First-principles data

1. Ni3Sn3Sb (Cm), +1.5% biaxial strain in the (100) plane: vdW-DF-C09 volume 18.2 Å³/atom
2. K3TeF (Pm-3m), -1.2% biaxial strain in the (001) plane: DFT-PBEsol volume 28.0 Å³/atom
3. Ti9Nb (P-6m2), -1.5% uniaxial strain along [0001]: PET-MAD-S 1.6 (machine-learned potential) volume 17.5 Å³/atom
4. OsAl$_2$ (#139), (001) biaxial strain, ε = +1.6%: PET-OMAD-S (machine-learned potential) volume 14.1 Å³/atom